The etch step (*O)2SiF2 + COF2(g) → (*O)SiF3 + *OCOF (COF2 breaking the Si-O back bond; once the site has reacted with 1 HF) on fluorine-covered α-cristobalite SiO2(101) at 4.9 F atoms/nm² (1.63 nm² cell) was studied in r2SCAN+rVV10 (remark: charges from the smooth valence density), where its Bader charge of the reacting Si atom at the transition state equals 3.29 e, its Bader charge of the reacting O atom at the transition state equals -1.41 e, its Bader charge of the reacting C atom at the transition state equals 2.24 e and its Bader charge of the reacting F atom at the transition state equals -0.67 e.